First-principles data

Ga2SeTe2 [No. 12]; PBE+D3(BJ); volume 26.1 Å³ per atom
Pt2SeTe3 [No. 2]; r2SCAN (remark: doubtful: it includes the strain energy of another functional's geometry); energy relative to the Cm order 0.001 meV/atom
Sn2SSe [No. 123]; PBE; energy relative to the Pmm2 structure 4.07 meV/atom
HfPt3Si4 (hafnium platinum silicide) [No. 6]; r2SCAN; formation energy -0.58 eV per atom
Si3C2Ge [No. 156]; LDA; formation energy 0.05 eV per atom
YAgO2 (yttrium silver oxide) [No. 194], +3.6% biaxial (0001) strain at constant perpendicular cell length; HSE06@PBE; calculated band gap 3.66 eV
TaNbO5 (tantalum niobium oxide) [No. 10]; r2SCAN (remark: doubtful); lattice constant a 5.607 Å; lattice constant c 12.10 Å; shortest distance from O to its first shell of neighbours 1.803 Å
Pb2HfTiO6 [Fm-3m], +1.5% biaxial strain in the (001) plane; PBEsol0 (remark: doubtful: the step to a band edge, which was taken from another method's bands, may not hold here); calculated smallest direct gap 4.539 eV
Ge3Si3N8 [No. 146]; PET-OMat-S+D3(BJ) (machine-learned potential); shear modulus (Hill average) 120.9 GPa; Young's modulus (Hill average) 307.5 GPa; elastic constant C11 414.1 GPa; elastic constant C12 140.0 GPa; elastic constant C13 114.5 GPa; elastic constant C33 451.9 GPa
erniggliite (Tl2As2SnS6), under uniaxial strain of +0.5% in the [0001] direction; PBE; mean transverse strain -0.050 %
Th3P4-type Hf3N4, -1% (111) biaxial strain; PET-MAD-S 1.6 (machine-learned potential); energy relative to the unstrained cell 2.607 meV/atom; mean in-plane stress, positive in tension -3.831 GPa
orthorhombic MgGeN2, +2% (001) biaxial strain; PBEsol; longest distance from N to its first shell of neighbours 2.137 Å; strain normal to the (001) plane -1.311 %
alpha-Mg3Sb2; PBEsol (remark: doubtful: the gap is so narrow that the bands may be crossed or inverted); calculated band gap 0.12 eV; vs observed: band gap 0.82 eV (hexagonal)
wolframite-type GaTaO4 [P2/c]; PBEsol; formation energy -2.53 eV per atom
HfZrNbN3 (hafnium zirconium niobium nitride) [No. 107]; PBE; density of states within about 0.2 eV of the Fermi level 0.374 states/eV per atom
Pb2Sb2O5 [No. 164]; rev-vdW-DF2; density 8.183 g/cm³; mean distance to the nearest neighbour 2.421 Å; lattice constant a 3.589 Å; lattice constant c 13.42 Å; mean distance from the Pb site to its 6 nearest neighbours 2.586 Å
GeSb2Te4 [No. 166], +1% (10-10) biaxial strain; PBEsol; volume 29.1 Å³ per atom
BiSc6InN8 (bismuth scandium indium nitride) [No. 12]; PBEsol; density 6.092 g/cm³; mean distance to the nearest neighbour 2.220 Å; lattice constant a 10.27 Å; lattice constant b 4.573 Å; lattice constant c 9.149 Å; β of the conventional cell 116.4 °
RbKPb2Cl6 [P4/mmm]; MACE-MPA-0 (machine-learned potential) (remark: without LO-TO splitting); highest zone-center phonon 262 cm⁻¹
TiWO5 (titanium tungsten oxide) [No. 31]; r2SCAN; longest distance from Ti to its first shell of neighbours 1.704 Å
PbO2 (lead oxide) [No. 136], at the lattice parameters of MnO2; PBEsol; calculated band gap 2.22 eV; vs observed: unstrained PbO2 (β, P42/mnm): optical gap 1.7 eV
Al5P3As2 [R3m]; PBE+D3(BJ); hole mass (harmonic mean over directions) 0.309 m_e
TaTi2Ni2Si3 (tantalum titanium nickel silicide) [No. 6]; LAK; volume 14.3 Å³ per atom
WMo3S8 [Imm2]; PET-OMat-S+D3(BJ) (machine-learned potential); volume 17.5 Å³ per atom